First-principles data

| formula | space group | method | net moment [μB/atom] |
|---|---|---|---|
| NaAuGa | P-62m | r²SCAN | 0.00 |
| orthorhombic perovskite KHgF₃ | - | r²SCAN | 0.00 |